First-principles data

vacancy-ordered double perovskite PbCs$_2$Cl$_6$, uniaxially strained by +2.25% along [111]; RPBE (remark: doubtful); hole eff. mass (directional harmonic avg.) 2.258 m_e
WMo3S8 [P-6m2], -0.5% biaxial strain in the (0001) plane; optB88-vdW; hole eff. mass (directional harmonic avg.) 0.748 m_e
SnHfS$_4$ [P$\bar{3}$m1, trigonal]; LDA+SOC; hole eff. mass (directional harmonic avg.) 0.715 m_e
wurtzite SiC, +1.6% equibiaxial strain in (10$\bar{1}$0); revTPSS; hole eff. mass (directional harmonic avg.) 0.648 m_e; vs measured: unstrained SiC (6H, P63mc): hole mass 1 m_e
Ge5Si11 [Pm], +1% biaxial strain in the (001) plane; PBE; hole eff. mass (directional harmonic avg.) 0.158 m_e; E(ε) − E(0) 2.599 meV per atom; average in-plane stress (tensile positive) 1.893 GPa
Pb$_3$CuO$_4$ [Fmm2, orthorhombic]; PW91; hole eff. mass (directional harmonic avg.) 2.751 m_e; maximum spin magnetic moment on a single atom 0.422 μB
ordered Hf$_{0.75}$Zr$_{0.25}$O$_2$ [Amm2, orthorhombic], uniaxially strained by -0.8% along [010]; PBE (remark: doubtful); hole eff. mass (directional harmonic avg.) 1.191 m_e
ordered SnS$_{0.25}$Se$_{0.75}$ [Pm, monoclinic], under 2 GPa; rev-vdW-DF2 (remark: doubtful); hole eff. mass (directional harmonic avg.) 0.181 m_e